| Crystal | Symmetry | Case | Method | Result |
|---|---|---|---|---|
| Sc$_{2}$HfLi | #123 | - | r2SCAN | average volume per atom 23 Å^3/atom |
| TiMo$_{2}$CN$_{2}$ | #107 | - | PBEsol | average volume per atom 10 Å^3/atom |
| B4 ZnO | - | +6.75% shear strain between [0001] and [1-100] | r2SCAN | E$_{strain}$ 6.472 meV per atom; shear stress component 2.534 GPa |
| La$_{2}$RhAuC | #123 | - | r2SCAN | formation enthalpy -0.7 eV atom⁻¹ |